We ran r²SCAN on monoclinic Fe₂Ba₂LiN₃ in #15 and found that its net spin moment is 0.00 μ_B/atom.
When Cs3TlV2Cl9 in C2/m is calculated with r2SCAN+U+rVV10, the net spin moment is 0.00 μ_B/atom.
When rhombohedral OsEu₆O₁₂ in #148 is calculated with r²SCAN, the net spin moment is 2.00 μ_B/atom.
We ran r2SCAN+rVV10 on orthorhombic TcNa₃Cl₈ in #21 and found that its net spin moment is 0.17 μ_B/atom.